compound & system & theory & remark & result \\
\hline
bare C54-TiSi2(001) & surface Ti atom (bonded to 4 Si, and to 2 O and Ru of the adsorbate; level with the adsorbate-free surface's top heavy atom) beside reacted RuO4 (split into O3Ru (on Si and Ti) and O (on Si and Ti)), coverage 0.64 per nm² & RPBE ΔSCF on r²SCAN+rVV10 geometries & its lab check passed, but had no case like this; the thin slab distorts; the surface is metastable, as it has a lower form; its calibration, in a metal, may not carry over; other products may be lower & Ti 2p3/2 BE (vs. EF, one-point calibration to experiment) 454.29 eV \\
bare anatase TiO2(101) & surface Ti atom (bonded to 5 O, and to Cl of the adsorbate; 0.7 Å below the adsorbate-free surface's top heavy atom; one of 3 alike) beside the adsorbed product of the step MoO2Cl* → MoO2* + Cl* (earlier: MoO2Cl2 dissociates at its bond to Cl), coverage 0.86 per nm² & r²SCAN ΔSCF on r²SCAN+rVV10 geometries & its lab check passed, but had no case like this; its calibration, in a metal, may not carry over; the product may have lower forms; less sure for a transition metal in a compound & Ti 2p3/2 XPS peak position on a binding-energy scale zeroed at the adsorbate-free surface's vacuum level and calibrated with one measured line 463.49 eV \\
TiN(111) covered by 2/3 ML O + 1/3 ML OH, both on the N sites that continue the bulk lattice & surface Ti atom (bonded to 2 O and 3 N, and to N of the adsorbate; 1.0 Å below the adsorbate-free surface's top heavy atom; one of 2 alike) beside adsorbed atomic N, surface coverage 1.08 nm⁻² & PBEsol ΔSCF on r²SCAN+rVV10 geometries & its lab check passed, but had no case like this; an idealized termination; its calibration, in a metal, may not carry over; a bond of the surface opens & Ti 2p3/2 BE (vs. EF, one-point calibration to experiment) 455.29 eV \\
m-phase HfO2(001) film between TiN(111) contacts & Ti atom (bonded to 3 N at 2.04 to 2.07 Å and 1 Hf at 2.87 Å; in the electrode's outer plane) in a stack & LAK ΔSCF on r²SCAN geometries & atoms' shifts narrowly missed their lab check; one small model of the interface & Ti 2p3/2 BE (vs. EF, calibrated to one measured line) 453.98 eV; relative Ti 2p binding energy (mean line inside the electrode set to zero) -1.10 eV \\